{"compound": "wurtzite AlN doped with 8.33% Lu on the cation sites", "system": "uniform switching path through layered-hexagonal, (0001) film, ε_biax = -2%, one quasirandom Al₄₄Lu₄N₄₈ cell", "method": "DFT (r2SCAN)", "remark": "the same calculation in r2SCAN+rVV10 missed its lab check; real films switch at far lower fields", "intrinsic coercive field from the path's steepest slope (forward) [MV/cm]": 44.7, "intrinsic coercive field from the path's steepest slope (backward) [MV/cm]": 44.7}
{"compound": "wurtzite GaN", "space_group": "P63mc", "system": "Mg on Ga's site next to a vacancy of Ga, charge -1, spin 3/2, about C1 symmetry, nucleus: N with 3 Ga at 1.93 to 1.94 Å, 3.6 Å from the atom with the most spin", "method": "hybrid DFT (HSE06)", "net p spin on the atom (in its PAW sphere) [electrons]": 0.528}
{"compound": "4H-SiC", "space_group": "P63mc", "system": "F on C's site next to a vacancy of C, 4H polytype, charge 0, spin 1/2, on the quasi-cubic site of C and the quasi-cubic site of C, about C1 symmetry, nucleus: Si with 4 C at 1.85 to 1.90 Å, 2.9 Å from the atom with the most spin", "method": "hybrid DFT (HSE06)", "remark": "the isotropic part lacks core polarization", "principal ²⁹Si hyperfine value (smallest in size) [MHz]": -25.9, "principal ²⁹Si hyperfine value (middle in size) [MHz]": -27.0, "principal ²⁹Si hyperfine value (largest in size) [MHz]": -32.4}
{"compound": "O-deficient site (V_O) with added H close to the a-HfO₂/a-In₂O₃ interface", "system": "1.0 Å into the a-HfO₂ from interface 1", "method": "hybrid DFT (HSE06)", "remark": "one site in one model; a lower structure may be missing; the passivant doesn't stay bonded at the defect; a nearby site is lower; a lower state of another sort isn't counted; its depth differs with its charge; not checked against measurements", "binding energy (positive if bound) relative to a free H atom (Fermi level at the VBM of amorphous In2O3) [eV]": 5.35, "binding energy (positive if bound) relative to a free H atom (Fermi level at mid-gap of amorphous In2O3) [eV]": 4.33, "binding energy (positive if bound) relative to a free H atom (Fermi level at the CBM of amorphous In2O3) [eV]": 3.32}
{"compound": "bare Cu(111)", "system": "O atom (bonded to C; one of 2 alike) of intact adsorbed CoCp(CO)2, coverage 1.14 per nm²", "method": "r2SCAN+rVV10", "bond length O-C [Å]": 1.17, "height above the adsorbate-free surface's top heavy atom [Å]": 2.7}
{"compound": "wurtzite Al₀.₇₅Sc₀.₂₅N doped with 4.17% Y on the cation sites", "system": "zero stress, one Al₃₄Sc₁₂Y₂N₄₈ SQS supercell, coherent switching path through the planar layered-hexagonal structure", "method": "DFT (PBEsol)", "remark": "the same calculation in r2SCAN+rVV10 missed its lab check; real films switch at far lower fields", "intrinsic coercive field from the path's steepest slope (forward) [MV/cm]": 13.6, "intrinsic coercive field from the path's steepest slope (backward) [MV/cm]": 13.0}
{"compound": "gaseous CoHCl3", "method": "ωB97M-V//ωB97X-D3(BJ)", "remark": "spin-contaminated; a species has a lower, rearranged form", "energy of the quartet relative to the doublet [kJ/mol]": 17.2}
{"compound": "monoclinic HfO₂", "system": "C substitutional on O neighboring a Lu substitutional on Hf, charge state +3, 3-fold coordinated O site, C1 symmetry", "method": "DFT (r2SCAN)", "remark": "the structure may be metastable in r2SCAN", "mean distance from C to 2 O neighbours (for the defect's C) [Å]": 1.320, "net spin moment [μB]": 0}
{"compound": "a-InGaZnO₄", "system": "Ga atom (neighbours O at 1.83, 1.83, 1.87 and 1.88 Å; nearest metal Ga at 2.96 Å; 2.4 Å from the defect) at interstitial H (charge +1; as a hydroxyl; nearest metals Ga at 2.4 Å, Zn at 2.5 Å, Zn at 2.7 Å, Zn at 2.8 Å and Ga at 3.0 Å)", "method": "DFT (r2SCAN)", "remark": "not checked against measurements; a learned potential made the glass; without the cell's charged background, about 0.2 eV higher per unit of positive charge; with the core hole its sign may differ", "initial-state Ga 1s binding-energy shift (relative to its element's mean in the defect-free film) [eV]": 0.49, "initial-state Ga 1s binding-energy shift (relative to the same atom without the defect) [eV]": 0.59}
{"compound": "surface reaction Si₂H₆_ads → SiH₃SiH₂_ads + H_ads on Mo(110) with 8.9 × 10¹⁴ cm⁻² of preadsorbed Cl", "system": "slab area 1.12 × 10⁻¹⁴ cm² per cell", "method": "harmonic transition-state theory on rev-vdW-DF2", "remark": "this method missed its lab check on clean surfaces' barriers; the layer rearranges into a higher form than its reference, and a lower one may exist; an adsorbed state may be short-lived; the barrier may be far too high, as the top wasn't joined to the reactant; getting through the layer probably has a higher barrier; no saddle, as the path falls straight to the products", "log10 of the backward rate constant in s⁻¹ (300 °C, per site at unit coverages)": 7.5}
{"compound": "HfSiO4", "space_group": "I41/amd", "system": "H migration by the interstitial mechanism, path: the lowest for long-range travel, charge -1", "method": "DFT (r2SCAN)", "remark": "not checked against measurements", "lowest principal value of the saddle's elastic dipole less the ground state's orientation average (positive if it expands the crystal) [eV]": -6.4, "middle principal value of the saddle's elastic dipole less the ground state's orientation average (positive if it expands the crystal) [eV]": -1.7, "highest principal value of the saddle's elastic dipole less the ground state's orientation average (positive if it expands the crystal) [eV]": 3.8}
{"compound": "the reaction Mo(N(CH3)2)4(NH)* → Mo(N(CH3)2)3(NH)* + N(CH3)2* on Mo/N-terminated β-Mo2N(001)", "method": "rev-vdW-DF2", "Mo-N distance in the transition state (breaking bond) [Å]": 3.47, "magnitude of the transition state's imaginary frequency (rigid slab) [cm-1]": 115, "net Bader charge on the adsorbate in the transition state [e]": -1.24, "zero-point correction to the forward barrier [eV]": -0.02}
{"compound": "HCN* → CH* + N* on the Si-terminated CoSi₂(111) surface", "method": "harmonic transition-state theory on optB88-vdW//rev-vdW-DF2", "remark": "the same calculation in rev-vdW-DF2 missed its lab check on barriers", "log10 of the forward rate constant in s⁻¹ (200 °C)": -7.4, "log10 of the forward rate constant in s⁻¹ (300 °C)": -3.8, "log10 of the forward rate constant in s⁻¹ (400 °C)": -1.3, "log10 of the reaction probability per collision from the gas (300 °C)": -10.2}
{"compound": "HBr on amorphous SiO₂ with 4.1 Si-CH₃ groups/nm²", "system": "0.69 intact molecules per nm²", "method": "HSE06-D3//r2SCAN+rVV10", "remark": "not checked against measurements; one small patch, and a learned potential made the glass", "adsorption energy (negative if bound) [eV]": -0.44}
{"compound": "H loss from adsorbed CH₃CH₂OH to give CH₃CH₂O* and H* on Ru(0001) after preadsorption of 1.9 C5H5 per nm²", "system": "slab area 1.59 × 10⁻¹⁴ cm² per cell", "method": "rev-vdW-DF2", "remark": "this method missed its lab check on clean surfaces' barriers; the clean surface's cell may differ in width", "energy of the transition state less that on the clean surface, both relative to the gas [eV]": -0.04}
{"compound": "Ni₅Al₃", "space_group": "Cmmm", "system": "Ni antisite on the Al site, site symmetry m2m, multiplicity 4, cell with a < b", "method": "PBEsol + dilute-defect thermodynamics", "remark": "not checked against measurements", "effective (Arrhenius) formation energy at 300 °C (stoichiometric crystal) [eV]": 1.02, "effective (Arrhenius) formation energy at 300 °C (0.2 at.% excess Al) [eV]": 1.46, "effective (Arrhenius) formation energy at 300 °C (0.2 at.% excess Ni) [eV]": 0.58}
{"compound": "the gas-phase dissociation Rh(allyl)(CO)2 → Rh(allyl)(CO) + CO", "method": "r2SCAN-D4//ωB97X-D3(BJ)", "remark": "not checked against measurements", "bond dissociation energy at 0 K [eV]": 2.17}
{"compound": "amorphous 4:1:1 indium-gallium-zinc oxide", "system": "O atom (bonded to 3 In and 1 Zn; 2.61 Å from the defect) at an O vacancy holding one H (charge -1; as H on metal; the missing O was bonded to 2 In, 1 Ga and 1 Zn; nearest metals Zn at 1.8 Å, In at 1.8 Å, Zn at 2.5 Å, In at 2.7 Å and In at 3.5 Å)", "method": "HSE06 on r2SCAN geometries", "remark": "such values missed their lab check; a learned potential made the glass; it may ionize in a larger cell; metals trap two of the electrons, and in HSE06 such forms are almost never as stable as charge +1", "quadrupole coupling C_Q of ¹⁷O [MHz]": 2.55}
{"compound": "Zr", "space_group": "P6₃/mmc", "system": "H interstitial, H at its most stable position, relative to H₂ gas", "method": "RPBE on rescaled r2SCAN geometries", "solution energy (without zero-point energy) [eV]": -0.33, "solution energy (with zero-point energy from r2SCAN) [eV]": -0.24}
{"compound": "clean Si(001)-(2×1) modelled with a four-dimer supercell", "system": "reaction SiH4(g) → SiH3* + H* (dissociative adsorption) at the two atoms of one dimer (bare Si and bare Si), slab model with a 1.18 nm² lateral cell", "method": "transition-state theory on HSE06-D3(BJ)//r2SCAN+rVV10", "remark": "r2SCAN+rVV10 missed its lab check on barriers", "log10 of the rate of crossing the barrier in s⁻¹ (from the gas at 1 Torr, per free site, 400 °C)": 4.2, "log10 of the rate of crossing the barrier in s⁻¹ (from the gas at 1 Torr, per free site, 600 °C)": 3.9, "log10 of the rate of crossing the barrier in s⁻¹ (from the gas at 1 Torr, per free site, 800 °C)": 3.8, "log10 of the rate of crossing the barrier in s⁻¹ (from the gas at 1 Torr, per free site, 1000 °C)": 3.8, "log10 of the rate constant of crossing the barrier in s⁻¹ (from the adsorbed state, 400 °C)": 10.2, "log10 of the rate constant of crossing the barrier in s⁻¹ (from the adsorbed state, 600 °C)": 10.6}
{"compound": "CH₃CH* → CH₂CH* + H* on the Ni/Si-terminated NiSi(010) surface (lattice parameters b < a < c)", "method": "r2SCAN+rVV10//rev-vdW-DF2", "remark": "the same calculation in rev-vdW-DF2 missed its lab check; the barrier may be too low, as DFT didn't follow the whole path", "activation barrier from the adsorbed reactant [eV]": 1.10}
{"compound": "H₃SiO₄⁻ dissolved in water", "system": "singlet, protonated at O ×3; ligand, in any protonation state: silicate", "method": "ωB97M-V/SMD//B3LYP-D4 with no outer waters", "intrinsic atomic orbital charge on the most negative donor atom [e]": -1.24, "intrinsic atomic orbital charge on the most positive H [e]": 0.409}
{"compound": "AlSb", "space_group": "F-43m", "system": "Si on Sb's site at the intrinsic stacking fault on (111), charge state -1, relative to its bulk site on the lower-energy side of the polar fault", "method": "PBEsol on rescaled r2SCAN geometries (VASP)", "remark": "not checked against measurements; uncertain by about 0.005 eV from the potential step across the fault", "site energy (0.5 Å from the fault's middle towards the anion face, in hexagonal stacking) [eV]": 0.032, "site energy (3.1 Å from the fault's middle towards the cation face, in hexagonal stacking) [eV]": 0.024, "site energy (4.0 Å from the fault's middle towards the anion face, in cubic stacking) [eV]": 0.009}
{"compound": "β-Si₃N₄", "system": "Mn substitutional on Si, charge 0, spin 3/2, about Cs symmetry, nucleus: Si with 4 N at 1.72 to 1.73 Å, 3.03 Å from the atom with the most spin", "method": "DD-PBE0 on HSE06 geometries", "net spin on the atom (in its Voronoi cell) [electrons]": 0.007}
{"compound": "Si-O bond breaking by HF₂⁻(aq) in SiO₂ modeled as a Si(OH)₃-OSiH₃ cluster", "system": "no further explicit waters, etchant at 1 mol/L, associative path", "method": "PBE0-D3(BJ)/SMD//B3LYP-D4", "remark": "this method missed its lab check; with so few waters the separated reactants lie too high, so the etchant seems too reactive", "Gibbs energy barrier at 25 °C (largest rise from the reactants or any minimum reached first) [kJ/mol]": 40.8, "log10 of the Eyring rate per bond in s⁻¹ (25 °C, 1 mol/L of etchant)": 5.6}
{"compound": "interstitial H in amorphous In-Zn oxide (In:Zn = 1:5)", "system": "charge -1, with H bonded to Zn at 1.63 Å, Zn at 1.64 Å, and 2.41 Å from the nearest O", "method": "DFT (r2SCAN)", "remark": "a learned potential made the glass; this method's wavenumbers just missed their lab check", "highest harmonic wavenumber of H [cm-1]": 1625, "Bader charge of H [e]": -0.40}
{"compound": "rutile SnO₂", "system": "H interstitial, charge +1, Cs symmetry, local vibrational mode: the 3rd highest of 3, a bend or wag of H across its bond to O", "method": "PBEsol at r2SCAN's lattice", "harmonic wavenumber [cm-1]": 886}
{"compound": "Er-doped zinc-blende GaN (25% of cations replaced)", "system": "unstressed, disorder represented by a single Ga₃₆Er₁₂N₄₈ quasirandom cell", "method": "DFT-LDA", "remark": "not checked against measurements", "lattice constant a [Å]": 4.622}
{"compound": "AlN (wurtzite, P6_3mc)", "system": "film orientation (0001), +1% biaxial strain, lowest unconstrained path located for switching 48 formula units", "method": "HSE06 on r2SCAN+rVV10 geometries", "calculated band gap (at the transition state) [eV]": 5.02}
{"compound": "HfF₄(100) with an extra HfF₄ formula unit", "system": "reaction Hf(acac)2* + F* + Hacac(g) → Hf(acac)3* + HF(g) at the added Hf atom (originally bonded to 6 F), periodic surface cell, 1.52 nm² in area", "method": "RPBE//r2SCAN+rVV10", "remark": "not checked against measurements; a state may be metastable; crowded by its periodic images", "reaction energy of the ligand's uptake [eV]": 1.22}
{"compound": "amorphous oxide of In and Ga in the atomic ratio 1:2", "system": "O atom (bonded to 1 In and 3 Ga; 3.05 Å from the defect) at an O vacancy holding two H (charge +2; as one H on metal and a hydroxyl; the missing O was bonded to 1 In and 2 Ga; nearest metals Ga at 1.8 Å, In at 2.1 Å, Ga at 2.2 Å, In at 3.3 Å and Ga at 3.6 Å)", "method": "HSE06 on r2SCAN geometries", "remark": "such values missed their lab check; a learned potential made the glass; the structure isn't a minimum in HSE06", "quadrupole coupling C_Q of ¹⁷O [MHz]": 2.47}
{"compound": "a Ti vacancy in a stack of orthorhombic Hf0.5Zr0.5O2 between TiN(111) electrodes with 5.6 more O per nm²", "system": "2.3 Å inside the electrode from interface 1, at a site bonded to 6 N, 6.3×10¹³ per cm²", "method": "LAK", "remark": "one site in one model; not checked against measurements", "formation energy at the electrode's Fermi level (against hcp Ti) [eV]": 2.39}